First-principles data

According to RPBE//rev-vdW-DF2, the reaction Cu(Me-amd)* → Cu(CH3NC(CH3)NCH2)* + H* on Al/Cu-terminated η2-CuAl(001) (axes b < c < a) (Me-amd: N,N'-dimethylacetamidinate) (remark: the barrier may be too low, as DFT didn't follow the whole path) has an activation barrier from the adsorbed reactant of 1.39 eV and an energy of the transition state relative to the gas-phase reactant of -1.69 eV.

According to RPBE//rev-vdW-DF2, the reaction SiH2C(CH3)(NCH3)2* → SiHC(CH3)(NCH3)2* + H* on Ni/Si-terminated NiSi(010) (axes b < a < c) has an activation barrier from the adsorbed reactant of 0.46 eV.

According to RPBE//rev-vdW-DF2, the decomposition Mo(OH)Cl₄* → MoCl₄* + OH* on MoSi₂(110) (tetragonal, Mo/Si-terminated) has an activation barrier from the adsorbed reactant of 0.65 eV.

At the r²SCAN+rVV10//rev-vdW-DF2 level, the reaction CCF3* → CCF2* + F* on Rh(100) (remark: the same calculation in rev-vdW-DF2 missed its lab check) shows an activation barrier from the adsorbed reactant of 1.03 eV.

According to RPBE//rev-vdW-DF2, the reaction Ru(acac)2(CO)₂* → Ru(CH₃C(O)CHC(CH₂)O)(acac)(CO)₂* + H* on Ru(10-15) precovered with 5.9 Al per nm² (1.69 nm² cell, acac: acetylacetonate) has an activation barrier from the adsorbed reactant of 0.67 eV and an energy of the transition state relative to the gas-phase reactant of -0.76 eV.

According to r²SCAN+rVV10//rev-vdW-DF2, the surface reaction CHOH* → COH* + H* over θ-CuAl₂(101) (Al/Cu termination) (remark: the same calculation in rev-vdW-DF2 missed its lab check) has an activation barrier from the adsorbed reactant of 1.39 eV.

At the RPBE//rev-vdW-DF2 level, CH₃CH₂OH* → CH₃CHOH* + H* on Mo(110) precovered with 2.7 CH₂CHCH₂/nm² (1.12 nm² cell) (remark: the reactant is unbound in this method, so this means little) shows an activation barrier from the adsorbed reactant of 0.84 eV.

At the r²SCAN+rVV10//rev-vdW-DF2 level, the reaction Al(CH3CH(CH2)CH3)F2* → Al(CH3CH(CH2)CH3)F* + F* on Al-terminated D023-ZrAl3(110) (remark: the same calculation in rev-vdW-DF2 missed its lab check) shows an activation barrier from the adsorbed reactant of 0.56 eV and an energy of the transition state relative to the gas-phase reactant of -1.85 eV.